Calculated properties

Formula  Case  Method  Remark  Result
substitutional zirconium on an tantalum site in a-Ru37Ta37N26  mean across local environments, one per site  PBEsol on r2SCAN geometries  not checked against measurements; a learned potential made the glass; only 2 sites gave a value; sites were chosen for an easy hop of the host's atom  E_bind to an adjacent Ta vacancy (> 0 for attraction) -0.09 eV; jump barrier into an adjacent tantalum vacancy 1.25 eV; vacancy-mechanism activation energy referenced to Ta self-diffusion, ΔE_m − E_b with E_b positive for attraction -0.22 eV
Ir on Ta's site in amorphous Ta2N  mean over sites  DFT-r2SCAN  not checked against measurements; a learned potential made the glass; some hops don't start from their lowest state; only 1 site gave a value; sites were chosen for an easy hop of the host's atom  E_bind to an adjacent Ta vacancy (> 0 for attraction) 0.88 eV
Zr on Ta's site in amorphous Ta75Si25  mean over sites  DFT-r2SCAN  not checked against measurements; a learned potential made the glass; only 1 site gave a value; sites were chosen for an easy hop of the host's atom  E_bind to an adjacent Ta vacancy (> 0 for attraction) 0.47 eV; jump barrier into an adjacent tantalum vacancy 0.62 eV; vacancy-mechanism activation energy referenced to Ta self-diffusion, ΔE_m − E_b with E_b positive for attraction -0.68 eV
substitutional magnesium on an tantalum site in a-Ta75Si25  mean across local environments, one per site  RPBE on r2SCAN geometries  not checked against measurements; a learned potential made the glass; sites were chosen for an easy hop of the host's atom  E_bind to an adjacent Ta vacancy (> 0 for attraction) 0.36 eV
substitutional beryllium on an tantalum site in a-Ta75Si25  mean across local environments, one per site  PBEsol on r2SCAN geometries  not checked against measurements; a learned potential made the glass; sites were chosen for an easy hop of the host's atom  E_bind to an adjacent Ta vacancy (> 0 for attraction) -0.06 eV; jump barrier into an adjacent tantalum vacancy 0.52 eV; vacancy-mechanism activation energy referenced to Ta self-diffusion, ΔE_m − E_b with E_b positive for attraction 0.18 eV
Au on Ta's site in amorphous Ir45Ta55  mean over sites  RPBE on r2SCAN geometries  not checked against measurements; a learned potential made the glass; only 1 site gave a value; sites were chosen for an easy hop of the host's atom  E_bind to an adjacent Ta vacancy (> 0 for attraction) -0.04 eV; jump barrier into an adjacent tantalum vacancy 0.06 eV
substitutional platinum on an tantalum site in a-Ir45Ta55  mean across local environments, one per site  PBEsol on r2SCAN geometries  not checked against measurements; a learned potential made the glass; only 2 sites gave a value; sites were chosen for an easy hop of the host's atom  E_bind to an adjacent Ta vacancy (> 0 for attraction) -0.58 eV; jump barrier into an adjacent tantalum vacancy 0.29 eV
substitutional lithium on an tantalum site in a-Cu50Ta50  mean across local environments, one per site  RPBE on r2SCAN geometries  not checked against measurements; a learned potential made the glass; only 1 site gave a value; sites were chosen for an easy hop of the host's atom  E_bind to an adjacent Ta vacancy (> 0 for attraction) 0.39 eV
substitutional platinum on an tantalum site in a-Ru50Ta50  mean across local environments, one per site  DFT-r2SCAN  not checked against measurements; a learned potential made the glass; only 2 sites gave a value; sites were chosen for an easy hop of the host's atom  E_bind to an adjacent Ta vacancy (> 0 for attraction) 0.04 eV; jump barrier into an adjacent tantalum vacancy 1.25 eV
V-for-Ta substitution in amorphous Ni50Ta50  mean across local environments, one per site  DFT-r2SCAN  not checked against measurements; a learned potential made the glass; only 2 sites gave a value; sites were chosen for an easy hop of the host's atom  E_bind to an adjacent Ta vacancy (> 0 for attraction) -0.34 eV; jump barrier into an adjacent tantalum vacancy 0.27 eV
substitutional nickel on an tantalum site in a-Ni50Ta50  mean across local environments, one per site  RPBE on r2SCAN geometries  not checked against measurements; a learned potential made the glass; only 2 sites gave a value; sites were chosen for an easy hop of the host's atom  E_bind to an adjacent Ta vacancy (> 0 for attraction) -0.42 eV; jump barrier into an adjacent tantalum vacancy 0.52 eV